DFT results

Formula  Space group  Method  Result
ε1-Cu₃Ge  -  r²SCAN  bulk modulus 144 GPa
C₁₃H₁₄Cl₂N₂O₂RuS  P-1  r²SCAN+rVV10 shifted to the HSE06 gap  refractive index at 589 nm (at 20° from c) 1.88; refractive index at 589 nm (at 25° from a) 1.95; refractive index at 589 nm (nearly perpendicular to the ac plane) 2.03
Ba4InBi  C2/c  r²SCAN  volume 49.0 Å³ per atom
RbPuGe₂Br₈  P-1  r²SCAN+rVV10  distance to the next valence band of its spin 0.13 eV; distance to the valence top of the other spin 0.93 eV
CrVS₄  C2  r²SCAN+rVV10  other spins edge below the valence band top 0.16 eV; other spins edge above the conduction band bottom 0.04 eV
Ce₇IrBr₁₂  R-3  r²SCAN+U  site moments (Ir) -0.05 μB
ordered Ti₂Sn₀.₅Ge₀.₅N  P-6m2  r²SCAN  formation energy -1.22 eV per atom
NaGeO(AsO₄)  C2/c  r²SCAN  formation energy -1.71 eV per atom